Task: estimate the HSE06+D3 result for HgInGaSe4 (I-4, no. 82).
Answer: ΔE_f -0.59 eV per atom

Task: estimate the HSE result for ordered Li2Zr0.5Ti0.5N2 (Pmm2, no. 25).
Answer: ΔE_f -1.13 eV per atom

Q: What does r2SCAN+D4 give for Si2H6S (P42nm, no. 102)?
A: The ΔE_f is -0.12 eV per atom.

Q: What does r²SCAN give for Al2SiO2N2 (Pm, no. 6)?
A: The ΔE_f is -2.24 eV per atom.

Task: estimate the r2SCAN+rVV10 result for CsAu2Bi (I41/amd).
Answer: ΔE_f -0.13 eV per atom

Q: What does r²SCAN give for rubidium tetrafluoroaluminate (RbAlF4) (P4/mmm, no. 123)?
A: The ΔE_f is -3.61 eV per atom.

Q: What does GGA-PBE give for BiThTe (I4/mmm, no. 139)?
A: The ΔE_f is -0.88 eV per atom.

Task: estimate the r²SCAN result for Na3MgNbO5 (P-1, no. 2).
Answer: ΔE_f -2.46 eV per atom